compound, symmetry, case, theory, result
MgCdI4, -, two-dimensional crystal, PBE0, calculated Eg 4.08 eV
InGa2AlSb4, #25, at 2 gigapascals, r2SCAN, lattice parameter a 4.363 Å; lattice parameter b 4.367 Å; unit-cell parameter c 12.36 Å; mass density 5.419 g/cm3; average distance from each atom to its closest neighbor 2.656 Å; minimum distance from Ga to its nearest neighbors 2.636 Å